Calculated properties

A surface P atom (bonded to H and 3 In; 0.4 Å below the adsorbate-free surface's top heavy atom) beside the adsorbed product of the step H2O → OH* + H* (H2O dissociates at a bond to H) on bare InP (110) substrate (coverage 0.68 × 10¹⁴ cm⁻²) was studied in r²SCAN on r²SCAN+rVV10 geometries (remark: the product may have lower forms), where its net Bader charge of the phosphorus atom in the ground state equals -0.17 e and its q_Bader(P) with the core hole (hole charge included) equals -0.51 e.